DFT results

W<sub>2</sub>Nb<sub>4</sub>C<sub>5</sub>Si (space group P3m1, trigonal) / PBEsol / electronic DOS in a window of about ±0.4 eV centered on the Fermi energy: 0.532 states/eV per atom / isotropic shear modulus μ (Hill approximation): 141.3 GPa / Hill-averaged Young's modulus: 364.2 GPa / second-order elastic constant C<sub>11</sub>: 467.8 GPa / second-order elastic constant C<sub>12</sub>: 201.6 GPa / second-order elastic constant C<sub>13</sub>: 158.1 GPa
Hf<sub>5</sub>Ta<sub>3</sub>V<sub>4</sub> (space group I4mm, tetragonal) / LAK / electronic DOS in a window of about ±0.4 eV centered on the Fermi energy: 1.171 states/eV per atom
Pt<sub>8</sub>Pd<sub>2</sub>ZnHg (space group I4/mmm, tetragonal) / LDA / electronic DOS in a window of about ±0.4 eV centered on the Fermi energy: 1.176 states/eV per atom
ZrPd<sub>2</sub>Au (space group Fmmm, orthorhombic) / LDA (VWN) / electronic DOS in a window of about ±0.4 eV centered on the Fermi energy: 0.342 states/eV per atom
Ge2Sc (space group Fmmm) / HSE06 / electronic DOS in a window of about ±0.4 eV centered on the Fermi energy: 0.418 states/eV per atom
A15 Mo<sub>3</sub>Si / BEEF-vdW / electronic DOS in a window of about ±0.4 eV centered on the Fermi energy: 0.480 states/eV per atom
TaTiHf<sub>2</sub>Nb<sub>2</sub>Si<sub>4</sub> (space group P2/m, monoclinic) / r²SCAN / electronic DOS in a window of about ±0.4 eV centered on the Fermi energy: 0.356 states/eV per atom / highest zone-center phonon frequency of the computed cell: 477.1 1/cm / energy relative to the composition-weighted average of TaTiNb<sub>4</sub>Si<sub>4</sub> and TaTiHf<sub>4</sub>Si<sub>4</sub> in their P4/m forms: -6.910 meV per atom
In<sub>7</sub>Pb<sub>2</sub> (space group P-31m, trigonal) / LDA (VWN) / electronic DOS in a window of about ±0.4 eV centered on the Fermi energy: 0.461 states/eV per atom
Ti<sub>2</sub>Pt<sub>2</sub>S<sub>3</sub>Se<sub>5</sub> (space group Pm, monoclinic) / rVV10 / electronic DOS in a window of about ±0.4 eV centered on the Fermi energy: 0.313 states/eV per atom
BaHfAu<sub>2</sub>Ga<sub>2</sub> (space group Amm2, orthorhombic) / optB88-vdW / electronic DOS in a window of about ±0.4 eV centered on the Fermi energy: 0.460 states/eV per atom
Ti<sub>10</sub>CdIn (space group C2/m, monoclinic) / HSE06 / electronic DOS in a window of about ±0.4 eV centered on the Fermi energy: 0.814 states/eV per atom
Sr2Ca2Ru4Si3Ge (space group I4mm) / optB88-vdW / electronic DOS in a window of about ±0.4 eV centered on the Fermi energy: 0.437 states/eV per atom
CoRh<sub>3</sub>Si<sub>8</sub> (space group P422, tetragonal) / PBEsol / electronic DOS in a window of about ±0.4 eV centered on the Fermi energy: 0.323 states/eV per atom / isotropic shear modulus μ (Hill approximation): 79.89 GPa / Hill-averaged Young's modulus: 210.6 GPa / highest zone-center phonon frequency of the computed cell: 429.4 1/cm / energy relative to the composition-weighted average of CoSi<sub>2</sub> and RhSi<sub>2</sub> in their I4/mcm forms: 16.49 meV per atom / VRH Poisson's ratio: 0.318
Ga<sub>6</sub>Sb<sub>3</sub>SeS<sub>2</sub> (space group C2/m, monoclinic) / r²SCAN / electronic DOS in a window of about ±0.4 eV centered on the Fermi energy: 0.348 states/eV per atom / highest zone-center phonon frequency of the computed cell: 182.7 1/cm
NaLi<sub>2</sub>Se<sub>2</sub>S<sub>7</sub> (space group Imm2, orthorhombic) / r2SCAN+D3(BJ)-ATM / electronic DOS in a window of about ±0.4 eV centered on the Fermi energy: 0.182 states/eV per atom
V<sub>3</sub>Ta<sub>2</sub>MoC<sub>6</sub> (space group P4mm, tetragonal) / HSE06 / electronic DOS in a window of about ±0.4 eV centered on the Fermi energy: 0.348 states/eV per atom
Ca<sub>2</sub>PdAuP<sub>2</sub> (space group Amm2, orthorhombic) / BLYP (remark: doubtful) / electronic DOS in a window of about ±0.4 eV centered on the Fermi energy: 0.284 states/eV per atom
CoSn<sub>4</sub> (space group Ccce, orthorhombic) / N12-SX / electronic DOS in a window of about ±0.4 eV centered on the Fermi energy: 0.294 states/eV per atom
HfZr<sub>2</sub>Ti<sub>6</sub>CN<sub>2</sub> (space group Cm, monoclinic) / r²SCAN / electronic DOS in a window of about ±0.4 eV centered on the Fermi energy: 0.631 states/eV per atom / highest zone-center phonon frequency of the computed cell: 655.6 1/cm / energy relative to the composition-weighted average of Zr<sub>3</sub>Ti<sub>6</sub>CN<sub>2</sub> and Hf<sub>3</sub>Ti<sub>6</sub>CN<sub>2</sub> in their C2/m forms: -0.694 meV per atom
HfTiNi<sub>4</sub> (space group F-43m, cubic) / LDA / electronic DOS in a window of about ±0.4 eV centered on the Fermi energy: 1.170 states/eV per atom
Ni<sub>9</sub>InSb<sub>2</sub> (space group P-3m1, trigonal) / PBEsol+SOC / electronic DOS in a window of about ±0.4 eV centered on the Fermi energy: 0.678 states/eV per atom
Ti2Cu3Ag (space group P-6m2) / PBEsol / electronic DOS in a window of about ±0.4 eV centered on the Fermi energy: 0.707 states/eV per atom / isotropic shear modulus μ (Hill approximation): 57.95 GPa / Hill-averaged Young's modulus: 153.7 GPa / highest zone-center phonon frequency of the computed cell: 254.9 1/cm / energy relative to the composition-weighted average of TiCu<sub>2</sub> and TiAg<sub>2</sub> in their P6/mmm forms: 33.92 meV per atom / VRH Poisson's ratio: 0.326
Y<sub>3</sub>Zr<sub>3</sub>Sb<sub>5</sub>As (space group Cm, monoclinic) / r²SCAN / electronic DOS in a window of about ±0.4 eV centered on the Fermi energy: 0.469 states/eV per atom / highest zone-center phonon frequency of the computed cell: 206.3 1/cm / energy relative to the composition-weighted average of YZrSb<sub>2</sub> and YZrAs<sub>2</sub> in their R-3m forms: 11.17 meV per atom
TiCo<sub>3</sub> (space group R-3m, rhombohedral) / r2SCAN+rVV10 (remark: doubtful) / electronic DOS in a window of about ±0.4 eV centered on the Fermi energy: 0.739 states/eV per atom / electron spin polarization in an energy window around E<sub>F</sub>: -89.82 % / maximum local spin moment: 1.279 μB
Pr<sub>2</sub>Mn<sub>4</sub>Si<sub>3</sub>Ge (space group Amm2, orthorhombic) / PBEsol+SOC (remark: doubtful) / electronic DOS in a window of about ±0.4 eV centered on the Fermi energy: 1.659 states/eV per atom / maximum local spin moment: 1.679 μB
Sc<sub>4</sub>HfTiIn<sub>6</sub> (space group I4/mmm, tetragonal), +2.25% biaxial strain in (001), no Poisson relaxation / r²SCAN (remark: doubtful: two programs disagree under PBEsol) / electronic DOS in a window of about ±0.4 eV centered on the Fermi energy: 0.598 states/eV per atom
Pt5In (space group P2/m) / rSCAN / electronic DOS in a window of about ±0.4 eV centered on the Fermi energy: 0.802 states/eV per atom
Pt<sub>4</sub>Al<sub>3</sub>GaGe<sub>4</sub> (space group P-43m, cubic) / r2SCAN+SOC (remark: doubtful) / electronic DOS in a window of about ±0.4 eV centered on the Fermi energy: 0.355 states/eV per atom
VAu<sub>5</sub> (space group P2/m, monoclinic), +0.75% biaxial strain parallel to (001) / HSEsol / electronic DOS in a window of about ±0.4 eV centered on the Fermi energy: 0.276 states/eV per atom / maximum local spin moment: 2.636 μB / E<sub>strain</sub>: 0.690 meV per atom / avg. in-plane stress (+ = tension): 1.001 GPa
HfRe<sub>3</sub>S<sub>6</sub>Te<sub>2</sub> (space group P3m1, trigonal) / HSE06+D3(BJ) / electronic DOS in a window of about ±0.4 eV centered on the Fermi energy: 0.514 states/eV per atom
Mg<sub>6</sub>NiPtPd<sub>4</sub> (space group I4/mmm, tetragonal) / HSE06 / electronic DOS in a window of about ±0.4 eV centered on the Fermi energy: 0.241 states/eV per atom
Cd3HgTl4Cl4 (space group I-42m), +1.2% biaxial strain in the (001) plane / r2SCAN-L (remark: doubtful) / electronic DOS in a window of about ±0.4 eV centered on the Fermi energy: 0.093 states/eV per atom